{"compound": "CsMnF5", "space_group": "Pnma", "method": "r2SCAN+U", "density [g/cm³]": 3.86, "energy above competing phases [meV/atom]": 6}
{"compound": "LaAsO₃", "space_group": "No. 11", "method": "r2SCAN", "density [g/cm³]": 6.13, "energy above competing phases [meV/atom]": -34, "cohesive energy [eV/atom]": 5.73}